Calculated properties

r²SCAN predicts that Fe2Ni in #71 has an absorption cross section per unit volume of a small sphere in water from 400 to 700 nm of 15 μm²/μm³ and an absorption cross section per unit volume of a small sphere in water from 700 to 1350 nm of 5.7 μm²/μm³.
r²SCAN gives Co3Pt5 in #123 an absorption cross section per unit volume of a small sphere in water from 400 to 700 nm of 13 μm²/μm³ and an absorption cross section per unit volume of a small sphere in water from 700 to 1350 nm of 3.0 μm²/μm³.